DFT results

monoclinic MgSn(AsO4)2 (space group C2/m, No. 12); r2SCAN; static dielectric constant 8.5
rhombohedral GaAlO3 (space group R32, No. 155); r2SCAN; static dielectric constant 12.1
monoclinic Mg2ZnTe3 (space group Cc, No. 9); r²SCAN and r²SCAN+rVV10; static dielectric constant 8.2
tetragonal MnGa2Se4 (space group I-42m, No. 121); r²SCAN and PBEsol+U; static dielectric constant 10.4
phoenicochroite (Pb2CrO5); r2SCAN; static dielectric constant 25.1
tetragonal TlAgI2 (space group I4/mcm, No. 140); r²SCAN and r²SCAN+rVV10; static dielectric constant 17.1
cubic Ba2IrNbO6 (space group Fm-3m, No. 225); r2SCAN; static dielectric constant 21.7
cubic Pb2NdAl3O8 (space group Pn-3m, No. 224); r2SCAN; static dielectric constant 13.8
tetragonal ordered Cd0.5Zn0.5Se (space group P-4m2, No. 115); r²SCAN and r²SCAN+rVV10; static dielectric constant 9.7
monoclinic SbF4 (space group P21/c, No. 14); r²SCAN and r²SCAN+rVV10; static dielectric constant 15.2
rhombohedral FePdF6 (space group R-3, No. 148); r²SCAN+U and HSE06; static dielectric constant 6.9
Ba2CaTe3 (space group P-3m1); r²SCAN and r²SCAN+rVV10; static dielectric constant 11.4
C2H3MnN9O (space group P21/c); r²SCAN+rVV10 and HSE06; static dielectric constant 4.8
dipotassium rhodizonate (KC3O3); r2SCAN; static dielectric constant 5.9
monoclinic AgSb2O6 (space group C2/m, No. 12); PBEsol+U; static dielectric constant 15.8
monoclinic Na3NbO4 (space group C2/m, No. 12); r2SCAN; static dielectric constant 13.2
monoclinic Zn2VIO7 (space group Pc, No. 7); r2SCAN; static dielectric constant 13.7
monoclinic CaHfSi2O7 (space group C2, No. 5); r2SCAN; static dielectric constant 11.2
CsAlSiO4 (space group Pna21); r2SCAN; static dielectric constant 6.8
Ag3P11 (space group Cm); r2SCAN; static dielectric constant 11.0
orthorhombic Gd2HfO5 (space group Cmcm, No. 63); r²SCAN and HSE06; static dielectric constant 12.1
orthorhombic RbVO2(SO4) (space group P212121, No. 19); r2SCAN; static dielectric constant 9.2
triclinic NaCu(IO3)3 (space group P-1, No. 2); r²SCAN and HSE06; static dielectric constant 9.3
rhombohedral Mg3In2S6 (space group R3, No. 146); r²SCAN and r²SCAN+rVV10; static dielectric constant 8.0